Crystal; Space group; Functional; Energy of formation [eV per atom]
ScTiSnN; P-6m2, #187; BEEF-vdW; -1.11